At the BEEF-vdW on rev-vdW-DF2 geometries level, an ordered monolayer of the sulfonic acid C8H18O3S (R-SO3H → RSO3* + H*, R = octyl, H* on a surface anion) on bare GaN(10-10) (3.04 molecules per nm², 1 per cell) (remark: not checked against measurements) shows a reaction energy per molecule (from the uncoated surface and the gas, negative if favourable) of -4.09 eV.

At the PBE0-D3(BJ) on r2SCAN+rVV10 geometries level, the reaction Si-H + NH3 → Si-NH2 + H2 of one molecule with one Si-H bond in Si-rich a-SiN:H with 13 at.% H (Si₅₂N₅₆H₁₆ model) (at one 1.48 Å bond picked as typical, with the attacked Si bonded to H at 1.48, N at 1.75, N at 1.76 and Si at 2.25 Å, and the leaving H to 1 Si) (remark: the same calculation in r2SCAN+rVV10 missed its lab check on reaction energies; the glass is a bond-switching model) shows a reaction energy (from the free gas and the empty glass, with the by-product removed to the gas, negative if favourable) of -0.22 eV.

At the HSE06 on r2SCAN+rVV10 geometries level, As-doped layered hexagonal GaN, held flat, with As on 2.08% of anion sites (fully relaxed Ga₄₈N₄₇As supercell) (remark: this method missed its lab check) shows a calculated band gap (counting any defect levels) of 2.4 eV.

According to r2SCAN+rVV10, the reaction Te-O + HF → Te-F + H-O of one molecule with one Te-O bond in amorphous TeO2 (at one 1.99 Å bond picked as typical, with the attacked Te bonded to 4 O, and the leaving O to 2 Te at an angle of 126° to the bond) (remark: this method missed its lab check on reaction energies; a learned potential made the glass; other bonds change too; the molecule splits at another bond first; the attacked bond doesn't fully break) has a reaction energy (from the free gas and the empty glass, negative if favourable) of 0.46 eV.